First-principles data

## Zn2SiGeP4 [Pm], 1 + 1 superlattice
DFT (r2SCAN) results
formation energy: -0.2 eV per atom

## zinc-blende BP [F-43m]
HSE06+BSE results
power reflection coefficient at 589 nm: 27.69 %
RI at 589 nm: 3.222
measured: refractive index = 3.1 (at 589 nm)

## B19 AuTi [Pmma]
hybrid DFT (HSE06) results
magnetic moment: 0.7 μ_B/atom

## rhombohedral HNbSe$_{2}$ [R3m]
r²SCAN+D3(BJ) results
bulk elastic modulus: 54 GPa

## tetragonal rhenium gallium silicide ReGaSi [P4/nmm]
r²SCAN-L results
formation energy: -0.2 eV per atom

## orthorhombic ZrTiO$_{4}$ (zirconium titanate) [Pmn2$_{1}$], superlattice with 2/2 periodicity
hybrid DFT (HSE06) results
mass per unit volume: 4.369 g cm⁻³
average nearest-neighbour interatomic distance: 1.971 Å
lattice constant a: 3.127 Å
unit cell dimension b: 9.860 Å
c lattice constant: 5.006 Å
average distance from Ti to its 6 nearest neighbors: 1.988 Å
measured: ZrTiO4 (orthorhombic, Pbcn): density = 5.15 g/cm³ (theoretical density from unit cell)

## orthorhombic TiRhCu$_{2}$Ni$_{2}$ intermetallic [Imm2], superlattice with 1/1 periodicity
DFT (PBEsol) results
θ$_{D}$ from the mean sound velocity: 461.2 K

## tetragonal BO$_{4}$W [I-4]
OFR2 results
D(E) averaged from about 0.4 eV below to about 0.4 eV above E$_{F}$: 0.419 states/eV per atom

## monoclinic C$_{2}$Cu$_{2}$N$_{2}$SSe [Pc], superlattice with 2/2 periodicity
hybrid DFT (HSE06) results
reciprocal of the direction-averaged inverse hole effective mass: 0.615 m₀

## triclinic Pd$_{6}$CuAuIn$_{2}$ intermetallic [P-1], superlattice with 2/2 periodicity
DFT (PBEsol) results
formation energy: -0.4 eV per atom

## orthorhombic Ni$_{2}$CuSn intermetallic [Amm2]
DFT (PBEsol) results
D(E) averaged from about 0.4 eV below to about 0.4 eV above E$_{F}$: 0.585 states/eV per atom

## monoclinic niobium molybdenum arsenide NbMoAs$_{4}$ [P2/c], superlattice with 2/2 periodicity
DFT (r2SCAN) results
average distance from Nb to its 11 nearest neighbors: 2.855 Å
average distance from Mo to its 11 nearest neighbors: 2.819 Å